DFT results

Crystal & System & Theory & Remark & Shortest bond length O-Al [Å] & Longest bond length O-Al [Å] & Bond length O-Hf (to the adsorbate) [Å] \\
\hline
amorphous Al2O3 with 7.2 F per nm² & surface O atom (bonded to 2 Al, and to Hf of the adsorbate; 1.7 Å below the adsorbate-free surface's top heavy atom) beside reacted HfCl4 (split into Cl3Hf (on F and O) and Cl (on Al)), coverage 0.90 per nm² & r2SCAN+rVV10 & one small patch, and a learned potential made the glass; the surface is metastable, as it has a lower form; other products may be lower & 1.76 & 1.84 & 2.24 \\